Within transition-state theory on optB88-vdW//r2SCAN+rVV10, the reaction MoO2Br* + H2 → MoHOBr(OH)* on amorphous SiO2 with 4.1 OH per nm², carrying the product of O-H* + MoO2Br2 → O-MoO2Br* + HBr (1.45 nm² cell, gas at 10 Pa) (remark: not checked against measurements; a lower path may exist; one patch of a glass that a learned potential made; the product can fall back, so it assumes a further step that takes 1 s; the slab has a lower form; with estimated vibrations) is found to have a log₁₀ of the net reaction rate per surface site (s⁻¹) at 150 °C, side reactions ignored of -15.1, a log₁₀ of the net reaction rate per surface site (s⁻¹) at 250 °C, side reactions ignored of -13.4, a log₁₀ of the net reaction rate per surface site (s⁻¹) at 350 °C, side reactions ignored of -13.1 and a log₁₀ of the net reaction rate per surface site (s⁻¹) at 450 °C, side reactions ignored of -12.9.
Within HSE06 on r2SCAN geometries, an O atom (neighbours In at 2.10 Å (which has 4 O), In at 2.12 Å (4 O), In at 2.27 Å (6 O), In at 2.36 Å (6 O); 2.73 Å from the defect) at an O vacancy (charge +1; the missing O was bonded to 4 In; nearest metals In at 1.8 Å, In at 2.1 Å, In at 2.2 Å, In at 2.6 Å and In at 3.6 Å) in amorphous indium gallium zinc oxide with an atomic ratio of In:Ga:Zn = 4:1:1 (remark: a learned potential made the glass; this form is never the stable one in HSE06) is found to have a local s spin magnetization inside the PAW sphere of 0.007 electrons and an α minus β p-electron population in the atom's PAW sphere of 0.064 electrons.
Within optB88-vdW//rev-vdW-DF2, *CH₃OH + *O → *CH₃O + *OH on Mo(110) (remark: not checked against measurements) is found to have a reaction energy at infinite separation of the adsorbed species of -0.47 eV.
Within LAK on r2SCAN geometries, an O atom (bonded to 1 In and 2 Zn; 3.77 Å from the defect) at an O vacancy holding two H (charge +2; as one H on metal and a hydroxyl; the missing O was bonded to 3 In; nearest metals In at 2.0 Å, In at 2.1 Å, In at 2.3 Å, Zn at 3.1 Å and In at 3.2 Å) in InGaZnO₄ in the amorphous phase (remark: such values missed their lab check; a learned potential made the glass; the sign means little, as η is near 1) is found to have a NQCC C_Q for ¹⁷O of 5.07 MHz.
Within rev-vdW-DF2, BiPh3 adsorbed on bare Cu(111) (associative (non-dissociative) adsorption at 0.67 nm⁻²) (remark: the same calculation in r2SCAN+rVV10 missed its lab check; at best metastable, as a reacted form is lower in r2SCAN+rVV10) is found to have an E_slab+ads − E_slab − E_ads,free of -1.42 eV.
Within r2SCAN + Boltzmann transport with a constant mean free path, ScZn2 (P63/mmc) (r2SCAN structure) (remark: this method missed its lab check; the bands' parts of the mean Hall coefficient nearly cancel, so unequal scattering could change even its sign) is found to have an ordinary low-field Hall coefficient R_H for B ∥ a at 295 K (negative for electrons) of -1.27 ×10⁻¹⁰ m³/C, an ordinary weak-field Hall coefficient at 295 K with the field along the c axis (negative for electron-like carriers) of -2.10 ×10⁻¹⁰ m³/C and an orientation-averaged normal Hall coefficient at 295 K (low field, negative for n-type conduction) of -1.55 ×10⁻¹⁰ m³/C.
Within harmonic transition-state theory on RPBE//rev-vdW-DF2, the reaction CH3CO* + O* → CH2CO* + OH* on Ni(111) (remark: the barrier may be too low, as DFT didn't follow the whole path) is found to have a lg(k_f/s⁻¹) at 200 °C, site-normalised, unit coverages of 0.7, a lg(k_f/s⁻¹) at 300 °C, site-normalised, unit coverages of 2.7, a lg(k_f/s⁻¹) at 400 °C, site-normalised, unit coverages of 4.2 and a log10 of the reverse rate constant in s⁻¹ at 300 °C, per site at unit coverages of 7.9.
Within optB86b-vdW on r2SCAN geometries, vacancy-assisted Co migration in HfN (Fm-3m, No. 225) (substituting for N, as a complex with a vacant N site) (remark: not checked against measurements) is found to have a solute–vacancy binding energy (positive = attractive) of 0.08 eV.
Within HSE06 hybrid DFT, O atom adsorbed on the surface of a freestanding 1T-SnS₂ monolayer (remark: the same atoms are lower as another defect; such sites, shapes and spins missed their lab check) is found to have a total magnetic moment (spin only) in charge state +2 of 0.0 Bohr magnetons, a nearest-neighbour O–S distance in charge state +2 of 1.54 angstrom, a Bader partial charge on the O atom, cell charge +2 of -1.29 e, a total magnetic moment (spin only) in charge state +1 of 1 Bohr magnetons, a nearest-neighbour O–S distance in charge state +1 of 1.54 angstrom and a Bader partial charge on the O atom, cell charge +1 of -1.30 e.
Within r2SCAN ΔSCF on r2SCAN+rVV10 geometries, an S atom (in F4S, which has no bond to the surface; bonded to 4 F) of reacted SF6 (split into F4S (with no bond to the surface) and 2 × F (on Ti)) on TiN(111) covered by 2/3 ML O + 1/3 ML OH, both on the N sites that continue the bulk lattice (adsorbate coverage of 1.08 per nm²) (remark: not checked against measurements; an idealized termination; other products may be lower; a charge-transfer final state, so the main line may lie higher) is found to have a S 2p3/2 binding energy shift relative to S bonded to 6 F in gas-phase SF₆, with the work function of the adsorbate-free surface added of -8.19 eV and a screening contribution to the S 2p3/2 binding energy shift with respect to S bound to 6 F in gaseous SF₆, with the work function of the adsorbate-free surface added of -3.95 eV.
Within r2SCAN meta-GGA, InGaZnO₄ (space group R3m) doped with 3.1×10²¹ cm⁻³ Sc on 25% of the Ga sites (ordered uncharged dopants in a crystal with separate gallium and zinc layers, r2SCAN-optimized lattice of the undoped material, spin-orbit effects ignored) (remark: not checked against measurements) is found to have a number of free charge carriers in the host bands per impurity atom of 0.00.
Within r2SCAN-D4//ωB97X-D3(BJ), the gas-phase ion-pair formation e⁻ + WCl5(SMe2) → WCl5⁻ + Me2S⁺ + e⁻ (remark: not checked against measurements) is found to have a minimum energy thermochemically required for the reaction at 0 K of 6.22 eV.
Within scalar-relativistic r2SCAN, an isolated pair of neutral Be and O atoms (lowest electronic state found, relative to the separate atoms) (remark: not checked against measurements) is found to have a two-body interaction energy at 0.25 Å separation of 514.5 eV, a two-body interaction energy at 0.3 Å separation of 340.9 eV, a two-body interaction energy at 0.35 Å separation of 236.5 eV, a two-body interaction energy at 0.4 Å separation of 171.1 eV, a two-body interaction energy at 0.45 Å separation of 128.7 eV and a two-body interaction energy at 0.5 Å separation of 100.1 eV.
Within PBEsol ΔSCF on r2SCAN+rVV10 geometries, a surface Ru atom (bonded to O and 9 Ru, and to I of the adsorbate; 1.1 Å below the adsorbate-free surface's top heavy atom; one of 3 alike) beside intact adsorbed TiI4 on (2×2)-O_hcp/Ru(0001) at θ_O = 0.25 (adsorbate coverage of 0.99 per nm²) (remark: its lab check passed, but had no case like this; partly dissociated, with a bond stretched by over 18%; at best metastable, as a reacted form is lower; a bond of the surface opens) is found to have a Ru 3d5/2 BE (vs. E_F, one-point calibration to experiment) of 280.12 eV and a ruthenium 3d5/2 core-electron binding energy shift (ΔCEBE) from the same level in the substrate of 0.13 eV.
Within HSE06 hybrid DFT, SrMg₂ Laves phase (r²SCAN geometry) is found to have a resistivity–mean free path product for transport along a, constant-λ approximation of 19.6 ×10⁻¹⁶ Ω m², a (ρ₀λ)_c, constant mean free path of 21.7 ×10⁻¹⁶ Ω m² and a resistivity × mean free path (constant MFP, based on direction-averaged conductivity) of 20.3 ×10⁻¹⁶ Ω m².
Within r2SCAN+rVV10, a free-standing (101) film of 8 cation layers cut from polar orthorhombic (Pca21) Hf0.5Zr0.5O2 (polar axis c, Hf and Zr in alternate planes, with 4 H2O taken up on each face per 37 Å² cell) (remark: not checked against measurements; it may have no barrier to the lower form; only metastable) is found to have an effective co-ordination number of cation layer 7, counting inwards from the face with positive bound polarisation charge of 6.6 and an effective co-ordination number of cation layer 8, counting inwards from the face with positive bound polarisation charge of 6.5.
an interstitial O₂ molecule in amorphous In-Ga-Zn oxide (In:Ga:Zn = 3:2:1) was studied in r2SCAN meta-GGA (remark: a learned potential made the glass; not checked against measurements, and a related check on crystals missed), where its standard deviation over sites beside voids of the effective correlation energy U equals 0.41 eV.
Within r2SCAN+rVV10//rev-vdW-DF2, the reaction CF2C(O)CHC(CF3)O* → CF3CCHC(CF2)O* + O* on Al-terminated θ-CuAl2(001) (remark: not checked against measurements) is found to have a reaction energy at infinite separation of the adsorbed species of -1.54 eV.
the gas-phase insertion RhCl(CO)2 + SiF2 → Rh(SiClF2)(CO)2 was studied in PBE0-D3(BJ)//ωB97X-D3(BJ) (remark: the same calculation in ωB97M-V missed its lab check on activation energies), where its enthalpy change at 298 K from the separated reactants to the singlet activated complex of step 2 of 2 equals -189.2 kJ/mol.
Within PBE0-D3(BJ), the gas-phase reaction BBr3(NHMe2) → BBr3 + HNMe2 (remark: this method missed its lab check) is found to have a bond strength as the dissociation enthalpy at T = 298 K of 144.1 kJ/mol and a ΔrS(298 K, 1 bar) of 176 J/(mol K).
Within DFT (PBEsol), the band of the symmetric C-H stretch of CH3 bonded to Si (3 modes per cell) at the reacting site after the step Si-H* + SiMe3(NMe2) → Si-SiMe3* + HNMe2 on H-passivated Si(100)-2×1 surface made up of H–Si–Si–H dimers (simulation cell of 1.2 nm²) (remark: the product may have lower forms) is found to have an intensity-weighted average harmonic wavenumber of 2943 cm⁻¹.
Within r2SCAN+rVV10, polar orthorhombic (Pca21) Hf₀.₅Zr₀.₅O₂ with Ta on 6.25% of the cation sites and N on 3.12% of the anion sites (σ = 0, single SQS configuration, Hf₁₅Zr₁₅Ta₂O₆₂N₂) is found to have a volume per cation site of 33.38 Å3 and a d_polar, anion average, referenced to fluorite sites of 0.285 angstrom.
An O atom (bonded to 2 In, 1 Ga and 1 Zn; 2.87 Å from the defect) at interstitial H (charge +1; as a hydroxyl; nearest metals Ga at 2.3 Å, Zn at 2.5 Å, In at 2.5 Å, Ga at 2.6 Å and Zn at 2.9 Å) in amorphous indium gallium zinc oxide with an atomic ratio of In:Ga:Zn = 2:1:2 was studied in r2SCAN meta-GGA (remark: not checked against measurements; a learned potential made the glass; without the cell's charged background, about 0.2 eV higher per unit of positive charge; with the core hole its sign may differ), where its ΔE_B(O 1s, initial state) with respect to the pristine-film O average equals 0.48 eV and its initial-state O 1s core-level binding energy shift relative to the same atom in the defect-free structure equals 0.08 eV.
Within optB88-vdW//rev-vdW-DF2, the reaction hfac* + HI* → Hhfac* + I* on Rh(111) (Hhfac: hexafluoroacetylacetone (enol), hfac: hexafluoroacetylacetonate) (remark: not checked against measurements) is found to have a reaction energy at infinite separation of the adsorbed species of -1.87 eV.
substitutional Mg at a top-layer Si site of the Si-terminated tetragonal MoSi₂(112) surface was studied in rev-vdW-DF2 (remark: this method missed its lab check on pure metals), where its substitution energy E_sub (Mg on the Si site, elemental solid reference states) equals -0.36 eV and its impurity segregation energy, E(this site) − E(same site type 4.4 Å deep) equals -1.74 eV.
Within r2SCAN meta-GGA, a Zn atom (bonded to 4 O; 3.67 Å from the defect) at an O vacancy (charge +2; the missing O was bonded to 2 In and 2 Zn; nearest metals In at 2.0 Å, In at 2.2 Å, Zn at 2.7 Å, Zn at 3.2 Å and Zn at 3.7 Å) in amorphous indium gallium zinc oxide with an atomic ratio of In:Ga:Zn = 1:3:2 (remark: such values missed their lab check; a learned potential made the glass) is found to have a ⁶⁷Zn NQCC (C_Q) of 32.5 MHz and an electric field gradient asymmetry parameter of 0.27.
Within HSE06 (partly with r2SCAN force constants) + T-matrix and Boltzmann transport, an O interstitial (Oᵢ) in β-Si₃N₄ (neutral defects, 1 × 10²⁰ cm⁻³, directionally averaged) (remark: the same calculation in r2SCAN missed its lab check; this method makes the pure crystal's conductivity far too high) is found to have a phonon thermal conductivity at 300 K including only the defect's force-constant perturbation and not its mass of 160 W/(m K).
the aqueous conversion of [Ti(C7H5O2)(OH)3(H2O)2] (distorted octahedral, singlet, ligand bound by 1 carboxyl O) to [Ti(C7H5O2)(OH)3] (trigonal bipyramidal, singlet, ligand bound by 2 carboxyl O) (balanced by liquid water; ligand, in any protonation state: benzoate) was studied in ωB97M-V/SMD//B3LYP-D4 with no outer waters (remark: not checked against measurements), where its standard Gibbs energy change at 25 °C equals -1.2 kJ/mol.
Within transition-state theory on rev-vdW-DF2//r2SCAN+rVV10, the reaction 2 SiC4H11O3* → SiC4H10O3* + C4H10 + SiH2O3* at a full inhibitor layer of butyltrihydroxysilane (bound by Si(nBu)(OH)3 → SiC4H11O3* + ½ H2; 5.4 per nm²) on W(110) (clean surface) (supercell area of 1.48 nm²) (remark: r2SCAN+rVV10 missed its lab check on layers' densities and losses; other bonds change too; the products may lie far above their lowest places) is found to have a log10(k_rev/s⁻¹) at 250 °C of -10.4.
the amorphous phase of W₆₅C₃₅ (melt-and-quench method) was studied in r2SCAN on PBEsol geometries (remark: some light atoms bonded to each other; a learned potential made the glass), where its approximate W share of the PDOS at E_F equals 94 % and its approximate C share of the PDOS at E_F equals 6 %.
Within r2SCAN meta-GGA, a complex of a H interstitial and a vacancy on the Ge sublattice (Hᵢ–V_Ge) in hexagonal GeO₂ (net charge -1 e) is found to have a Bader charge on a single O atom at 1.0 Å from the defect centre of -0.59 e, a Bader charge on a single O atom at 1.8 Å from the defect centre of -1.26 e, a Bader charge on a single O atom at 2.1 Å from the defect centre of -0.61 e, a Bader charge on a single O atom at 2.3 Å from the defect centre of -1.22 e, a Bader charge on a single Ge atom at 2.4 Å from the defect centre of 2.49 e and an average Bader charge of 2 Ge atoms 3.2 Å from the defect center of 2.46 e.
Within r2SCAN+rVV10, polar orthorhombic Hf₀.₅Zr₀.₅O₂ (space group 29) with cation-site B at 6.25% and compensating O vacancies on 1.56% of the O sublattice (σ = 0, Hf₁₅Zr₁₅B₂O₆₃ SQS (one configuration), homogeneous P reversal through Pbcm, O anions traversing the metal planes) (remark: not checked against measurements) is found to have an energy barrier for polarization reversal of 227.8 meV per formula unit, an energy difference between the reversed and initial states at fixed dopant positions of 19.1 meV per formula unit and a P_s = ΔP/2 along the c axis of 74.8 μC/cm2.